Calculated properties

Au3SnBiSb [Cmcm]; PBEsol; formation energy: -0.07 eV per atom